DFT results

I6LaNaTl2 (R3)
functional: PET-OMat-S (machine-learned potential)
elastic tensor component C44: 5.07 GPa
VRH Poisson's ratio: 0.344

Sr2PtAuAl12 (I4/mmm)
functional: PBEsol+SOC
computed bandgap: 0.00 eV

AsB3NP (Cm), neutral vacant boron site (next to 2 N), supercell size: 24 atoms, reference: pure elements
functional: optB86b-vdW
remark: doubtful: it includes the strain energy of another functional's geometry
formation enthalpy: 1.66 eV

GaHgITe (P3m1), 2D slab, layer number N = 1
functional: optB88-vdW
remark: doubtful
ionization potential (IP): 5.61 eV